r2SCAN+rVV10 predicts that K2MgGeSe4 (I-42m) has an average volume per atom of 26.4 Å3/atom.
Measurements on NaN3 (F5_1, trigonal, R-3m) find a density of 1.846 g/cm³. DFT-HSE06 gives sodium azide (NaN3) (Pmmn) a calculated Eg^dir of 5.83 eV, a calculated density of 1.92 g cm⁻³ and an energy relative to competing phases of 18 meV/atom.
r2SCAN+rVV10 predicts that cesium calcium iodide (CsCaI3) (P6_3/mmc) has a DOS effective mass of electrons mde of 0.81 m_e, a smallest principal value of the conduction-band effective mass tensor of 0.48 m_e, an electron effective mass in the heaviest direction of 1.17 m_e, a splitting between the lowest and next conduction bands at the conduction band minimum of 0.78 eV, a hole density-of-states effective mass of 1.20 m_e and a hole effective mass in the lightest direction of 0.94 m_e.
DFT-r2SCAN gives Li6CuSi2 (P3m1) a calculated density of 2.19 g cm⁻³, an atomization energy per atom of 2.79 eV atom⁻¹ and a density of states at the Fermi level of 0.151 per eV per atom.
the Bethe-Salpeter equation (on r2SCAN's bands, from G0W0's gap) predicts that TiGe2SiO8 (C2) (gap: G0W0) has a calculated excitation energy of the lowest bright exciton (using the G0W0 quasiparticle gap) of 5.82 eV.
r2SCAN+rVV10 predicts that CaIr2Si2 (I4/mmm) has a hyperbolic bandwidth of 0.00 eV, a chroma C* of 7, a lightness in CIE L*a*b* colour space of 73, an a* value of -2, a CIE b* of 7 and a lowest of the three principal plasma energies of 4.24 eV.
DFT-r2SCAN predicts that SrPt3P (P4mm) has an average volume per atom of 18.3 Å3/atom.
DFT-PBEsol gives NaLiCu2O4 (P-1) a magnetic moment per atom of 0.00 μB per atom.
r2SCAN+rVV10 predicts that AuInCl4 (C2/c) has an average volume per atom of 26.8 Å3/atom.
DD-r2SCANH with spin-orbit coupling predicts that TlLaCd3Se5 (P3m1) has a calculated E_gap of 1.68 eV.
r2SCAN+rVV10 predicts that TiB2O5 (Pnna) has a formation energy from the elements of -2.76 eV atom⁻¹.
DFT-HSE06 gives LiBeN (P4/nmm) a calculated E_gap of 4.98 eV.
the learned potential PET-MAD, at its own relaxed structure and not DFT's predicts that Ge5Te3I4 (Imm2) has a volume V after geometry optimisation with a machine-learned force field of 32.44 Å3/atom, a MLFF-predicted E_form after MLFF relaxation of -0.136 eV atom⁻¹ and a MLIP energy above competing phases (MLIP-relaxed structures) of 51 meV/atom.
DFT-r2SCAN gives wurtsalt ZnZrN2 a conduction-band effective mass of 1.40 m_e.
r2SCAN+rVV10 predicts that cesium sodium bismuth chloride (Cs2NaBiCl6) (I4/m) has a calculated density of 3.78 g cm⁻³, an energy relative to competing phases of -12 meV/atom and an atomization energy per atom of 3.25 eV atom⁻¹.
a learned potential, harmonic, on a structure that the potential relaxed and DFT didn't predicts that Rh2BH (P6_3/mmc) has a lowest zone-center optical phonon frequency (MLIP, imaginary shown as negative) of 46 1/cm, a highest Γ-point phonon frequency without LO-TO splitting (machine-learning potential) of 755 1/cm, a lowest phonon frequency at cell-doubling wavevectors from a machine-learning potential (negative if imaginary) of 33 1/cm, a largest imaginary phonon frequency from a machine-learning potential (given as negative, 0 if none) of 0 1/cm, a MLIP maximum phonon frequency of 755 1/cm and a mean phonon frequency ⟨ω⟩ (MLIP) of 354 1/cm.